Calculated properties

[LAK] Mg3ZnTe2Se2 (space group No. 65) (remark: doubtful: it includes the strain energy of another functional's geometry): E_mix (ref. Mg3ZnTe4 and Mg3ZnSe4, both Cmmm) = 39.22 meV per atom